First-principles data

With N12, we obtain for a neutral tin vacancy (site 2 of 3) in Ge13Sn3 (space group #8) (32-atom cell, Sn-rich) (remark: doubtful: it includes the strain energy of another functional's geometry) a defect formation enthalpy ΔHf of 1.60 eV. Calculations on a neutral selenium vacancy (site 3 of 3) in Cd4Se5Sn (space group #12) (30-atom cell, from the pure elements) with DFT (r2SCAN) yield a defect formation enthalpy ΔHf of 2.84 eV. Calculations on a neutral Al vacancy (site 2 of 3) in InGaAl3N5 (space group Imm2) (50-atom cell, from the pure elements) with PET-OMat-S+D3(BJ) (machine-learned potential) yield a defect formation enthalpy ΔHf of 9.46 eV. Calculations on a neutral hydrogen vacancy in CsHSe (space group #160) (36-atom cell, from the pure elements) with DFT (LDA) (remark: doubtful: it includes the strain energy of another functional's geometry) yield a defect formation enthalpy ΔHf of 1.58 eV. Calculations on a neutral barium-on-indium antisite in Ba9In4N (space group #2) (28-atom cell, from the pure elements) with rev-vdW-DF2 (remark: doubtful: it includes the strain energy of another functional's geometry) yield a defect formation enthalpy ΔHf of 1.41 eV. Calculations on a neutral scandium vacancy in NbPt2ScSn2 (space group #31) (24-atom cell, from the pure elements) with DFT (r2SCAN) yield a defect formation enthalpy ΔHf of 4.62 eV. Calculations on a neutral tin vacancy (site 1 of 4) in Co2La3Sn7 (space group #10) (24-atom cell, from the pure elements) with DFT (LDA) (remark: doubtful: it includes the strain energy of another functional's geometry) yield a defect formation enthalpy ΔHf of 1.47 eV. With N12, we obtain for a neutral indium-on-strontium antisite in InLaSr (space group #194) (36-atom cell, from the pure elements) (remark: doubtful: it includes the strain energy of another functional's geometry) a defect formation enthalpy ΔHf of -0.18 eV. Calculations on a neutral Sn vacancy (3-fold site) in Ba3Al2Sn3 (space group P21/m) (32-atom cell, from the pure elements) with PET-OMat-S (machine-learned potential) yield a defect formation enthalpy ΔHf of 1.50 eV. With r2SCAN+SOC, we obtain for a neutral S vacancy (site 4 of 5) in Ti2Mo2S5Te3 (space group P3m1) (36-atom cell, from the pure elements) (remark: doubtful: it includes the strain energy of another functional's geometry) a defect formation enthalpy ΔHf of 3.15 eV. With DFT (LDA), we obtain for the neutral selenium self-interstitial in HfSe10Zr4 (space group #12) (30-atom cell, from the pure elements) (remark: doubtful: it includes the strain energy of another functional's geometry) a defect formation enthalpy ΔHf of 1.09 eV. With DFT (r2SCAN), we obtain for a neutral yttrium-on-tantalum antisite in O4TaY (space group #31) (24-atom cell, from the pure elements) a defect formation enthalpy ΔHf of 1.94 eV. With SevenNet-l3i5 (machine-learned potential), we obtain for a neutral In vacancy (site 1 of 2) in CaIn2PbBr6 (space group R3) (30-atom cell, from the pure elements) a defect formation enthalpy ΔHf of 0.44 eV. With hybrid DFT (HSE06), we obtain for a neutral lithium-on-niobium antisite in Li3NbO4 (space group #31) (32-atom cell, from the pure elements) a defect formation enthalpy ΔHf of 12.86 eV. Calculations on a neutral Mn vacancy in NbMnCoGa (space group F-43m) (32-atom cell, from the pure elements) with DFT (r2SCAN) yield a defect formation enthalpy ΔHf of -0.20 eV. Calculations on a neutral carbon interstitial defect in BaMgSr2 (space group #12) (32-atom cell, from the pure elements) with DFT (r2SCAN) yield a defect formation enthalpy ΔHf of 1.27 eV. With DFT (LDA), we obtain for a neutral manganese-on-iron antisite in FeMnO6Sr2 (space group #123) (40-atom cell, from the pure elements) (remark: doubtful: it includes the strain energy of another functional's geometry) a defect formation enthalpy ΔHf of -0.99 eV. Calculations on a neutral indium vacancy (site 4 of 7) in AlAs7In7P (space group #25) (32-atom cell, from the pure elements) with DFT (r2SCAN) (remark: doubtful: it includes the strain energy of another functional's geometry) yield a defect formation enthalpy ΔHf of 4.09 eV. With DFT (LDA), we obtain for a neutral germanium-on-strontium antisite in GeN2Sr (space group #122) (32-atom cell, from the pure elements) (remark: doubtful: it includes the strain energy of another functional's geometry) a defect formation enthalpy ΔHf of 4.25 eV. With DFT (r2SCAN), we obtain for a neutral yttrium vacancy in AlAu2GaY (space group #129) (30-atom cell, from the pure elements) (remark: doubtful) a defect formation enthalpy ΔHf of 3.78 eV. Calculations on a neutral magnesium vacancy in Ca4Mg (space group #9) (30-atom cell, Ca-rich) with SOGGA (remark: doubtful: it includes the strain energy of another functional's geometry) yield a defect formation enthalpy ΔHf of 0.68 eV. With hybrid DFT (HSE06), we obtain for a neutral gallium vacancy (next to 2 As and 2 P) in As4Ga3In2P (space group #8) (30-atom cell, from the pure elements) (remark: doubtful: it includes the strain energy of another functional's geometry) a defect formation enthalpy ΔHf of 4.59 eV. With DFT (LDA), we obtain for a neutral silicon vacancy (site 2 of 3) in a sheet of AsSi (36-atom cell, As-rich) (remark: doubtful: it includes the strain energy of another functional's geometry) a defect formation enthalpy ΔHf of 2.10 eV. Calculations on a neutral Al-on-In antisite in In4GaAl3Sb8 (space group Fmm2) (32-atom cell, from the pure elements) with PET-OMAD-S (machine-learned potential) yield a defect formation enthalpy ΔHf of -0.07 eV.